Simulation summary

With WC, we obtain for a neutral Au vacancy (V(Au)) in Au4Ag4Sn in I4/mmm (vs. pure elements, 27 atoms/cell) (remark: doubtful: it includes the strain energy of another functional's geometry) a formation energy of 1.0 eV.
With DFT-r2SCAN, we obtain for a neutral Pt vacancy (site 4 of 5) in MoCrPt14 in P4/mmm (32-atom cell, from the pure elements) a formation energy of 1.1 eV.
With vdW-DF-cx, we obtain for the (100) surface of CSi7 in C2/m (11.2 Å film) an electron work function of 4.4 eV.
Calculations on Y3ScIr4 (110) in P4/mmm (4.6 Å thick layer) with DFT-PBEsol (remark: doubtful) yield an electronic density of states near the Fermi level (within about 0.2 eV) of 0.495 states/eV per atom.
Calculations on HfNi4P2 (001) in P4_2/mnm (8.8 Å thick layer) with DFT-PBEsol yield an electronic density of states near the Fermi level (within about 0.2 eV) of 0.738 states/eV per atom.
With PET-OMat-S (machine-learned potential), we obtain for BaAg2VS4 in I222 (remark: without LO-TO splitting) a highest phonon wavenumber at q = 0 (without LO–TO splitting) of 398 cm⁻¹.
Calculations on Au substituting for Li in LiLa2FeO6 in R-3 (1 in 4) with SCAN+rVV10 (remark: not the ground state) yield a total magnetization of the cell of 14 μ_B and a maximum site-projected spin moment of 3.202 μ_B.
With DFT-HSE06, we obtain for Zr3Co2Cu3 (10-10) in P-62m (5.7 Å thick layer) an electron work function of 3.7 eV.
With DFT-HSE06, we obtain for the (110) surface of Cs3Au2Br in P4/mmm (8.9 Å film) a calculated band gap of 2.4 eV.
Calculations on a substitutional Ti impurity at the Cr site (Ti(Cr)) (site 1 of 3) in TlCr5Se8 in P-1 (1 out of 10) with DFT-PBEsol yield a total magnetization of the cell of 26 μ_B and a maximum site-projected spin moment of 2.850 μ_B.
Calculations on Zn substituting for Li in LiMnBO3 in P-6 (1 in 6) with DFT-r2SCAN (remark: not the ground state) yield an energy of substitution of 4.1 eV.
With DFT-PBEsol, we obtain for SrAu2Ge2 in P4/nmm an electronic density of states near the Fermi level (within about 0.2 eV) of 0.415 states/eV per atom.
Calculations on VGe2 in P6_222 with PET-MAD-S 1.6 (machine-learned potential) yield a volume of 14 Å³/atom.
Calculations on La3PAs2 in Immm with WC yield an electronic density of states near the Fermi level (within about 0.2 eV) of 0.110 states/eV per atom.
Calculations on a neutral Y vacancy (V(Y)) in Y3AgIn5 in P31m (vs. pure elements, 27 atoms/cell) with r²SCAN+SOC (remark: doubtful: it includes the strain energy of another functional's geometry) yield a formation energy of 2.4 eV.
Calculations on Sc2BiTe (11-20) in R-3m (6.2 Å thick layer) with DFT-HSE06 yield an electronic density of states near the Fermi level (within about 0.2 eV) of 0.277 states/eV per atom.
Calculations on a substitutional Bi impurity at the Fe site (Bi(Fe)) in B2 CoFe in Pm-3m (1 out of 16) with DFT-PBEsol yield an energy of substitution of 2.2 eV.
Calculations on Ag4Hg2SiGeS6Te2 in Pm with DFT-PBEsol yield a volume of 24 Å³/atom.
Calculations on the (100) surface of Pd2CuAl in I4/mmm (6.0 Å film) with r²SCAN+D3(BJ)-ATM yield an electron work function of 4.6 eV.
Calculations on a substitutional Bi impurity at the Sb site (Bi(Sb)) (site 5 of 7) in In4Al3Sb7 in Cm (1 out of 21) with PBEsol+D3(BJ) (remark: doubtful: it includes the strain energy of another functional's geometry) yield an energy of substitution of 0.4 eV.
Calculations on Hf3Ir2CuAl3 in P-62m with PET-OMat-S (machine-learned potential) yield a lowest zone-centre optic mode frequency (negative when imaginary) of 89.02 cm⁻¹.
Calculations on Co substituting for Tl in NaLa2TlTe4 in P2/m (1 in 4) with DFT-r2SCAN yield a total magnetization of the cell of 2 μ_B and a maximum site-projected spin moment of 1.896 μ_B.
With r²SCAN+SOC, we obtain for Sr3Ir4Ga4 in I-42m an electronic density of states near the Fermi level (within about 0.4 eV) of 0.511 states/eV per atom.
Calculations on MnCO3 in P2/c with r²SCAN+rVV10 (remark: not the ground state) yield a calculated largest energy gap near the Fermi level of 2.885 eV and a calculated HOMO-LUMO energy gap ΔEHL of 2.885 eV.